Calculated properties

Sr-åkermanite (strontium magnesium disilicate) [P-42_1m] | r2SCAN meta-GGA | formation energy: -3.29 eV/atom; vs expt.: formation enthalpy -921.74 kcal/mol (298 K)
Fe2AlO4 spinel | DFT (PBEsol) | formation energy: -1.82 eV/atom
CuAuSb [P4/nmm] | WC (remark: doubtful: it includes the strain energy of another functional's geometry) | formation energy: 0.34 eV/atom
TiGeO4 [Cmmm] | SevenNet-0 (machine-learned potential) | formation energy: -2.36 eV/atom
GdGaGe [P-6m2] | DFT (PBE) | formation energy: -0.63 eV/atom
Zr4CN3 [Pm-3m] | DFT (PBE) | formation energy: -1.76 eV/atom
Al2Mo [Fm-3m] | rSCAN (remark: doubtful) | formation energy: 0.42 eV/atom
Hg2ZnS2Se [I-4m2] | DFT-LDA | formation energy: -0.44 eV/atom
In3GaN4 [P3m1] | PBE+D3(BJ) (remark: doubtful: it includes the strain energy of another functional's geometry) | formation energy: -0.04 eV/atom
PbSnTe3 [R3m] | PET-OMat-S (machine-learned potential) (remark: doubtful: it includes the strain energy of another functional's geometry) | formation energy: -0.21 eV/atom
MgZnGe2O6 [R3] | DFT (PBE) | formation energy: -1.85 eV/atom
Ba2CaZr3O9 [P-3m1] | r2SCAN meta-GGA | formation energy: -3.53 eV/atom
ScTaO4 [P-1] | SevenNet-l3i5 (machine-learned potential) | formation energy: -3.17 eV/atom
germanium selenide (GeSe) [F-43m] | rev-vdW-DF2 | formation energy: 0.05 eV/atom; vs expt.: GeSe (Pnma): formation enthalpy -50.3 kJ/mol (298.15 K)
Y5GaN6 [P-6m2] | DFT-LDA | formation energy: -1.62 eV/atom
WTi3Si2Ge2 [Pm] | revTPSS (remark: doubtful: it includes the strain energy of another functional's geometry) | formation energy: -0.47 eV/atom